## ordered Sr0.5Ca0.5O (space group P-4m2, tetragonal)
WC results
remark: doubtful: it includes the strain energy of another functional's geometry
energy of mixing from CaO and SrO in the F-43m structure: 12.73 meV/atom